Calculations on barium manganese arsenide (BaMn$_2$As$_2$) (I4/mmm) with r²SCAN yield a vibrational free energy (50 K) of 26 meV/atom, a vibrational free energy (100 K) of 21 meV/atom, a vibrational free energy (200 K) of -2 meV/atom, a vibrational free energy (298 K) of -36 meV/atom, a vibrational free energy (600 K) of -184 meV/atom and a vibrational free energy (1000 K) of -439 meV/atom.
With r²SCAN, we obtain for CuNbTe$_2$ (P2$_1$/m) a vibrational free energy (50 K) of 25 meV/atom, a vibrational free energy (100 K) of 21 meV/atom, a vibrational free energy (200 K) of -1 meV/atom, a vibrational free energy (298 K) of -35 meV/atom, a vibrational free energy (600 K) of -181 meV/atom and a vibrational free energy (1000 K) of -435 meV/atom.
Calculations on Ba$_3$BiO$_3$Cl$_3$ (Pnma) with r²SCAN+rVV10 yield a vibrational free energy (50 K) of 34 meV/atom, a vibrational free energy (100 K) of 29 meV/atom, a vibrational free energy (200 K) of 7 meV/atom, a vibrational free energy (298 K) of -25 meV/atom, a vibrational free energy (600 K) of -164 meV/atom and a vibrational free energy (1000 K) of -408 meV/atom.
With r²SCAN, we obtain for tetragonal pentatantalum trisilicide a vibrational free energy (50 K) of 40 meV/atom, a vibrational free energy (100 K) of 37 meV/atom, a vibrational free energy (200 K) of 21 meV/atom, a vibrational free energy (298 K) of -4 meV/atom, a vibrational free energy (600 K) of -124 meV/atom and a vibrational free energy (1000 K) of -340 meV/atom.